DFT results

formula & symmetry & method & mean Bader charge (Rb) [e] & mean Bader charge (Cu) [e] & mean Bader charge (Sb) [e] & mean Bader charge (Br) [e] \\
\hline
Cu$_{2}$RbSbBr$_{6}$ & R-3, No. 148 & r2SCAN+rVV10 & 0.86 & 0.55 & 1.40 & -0.56 \\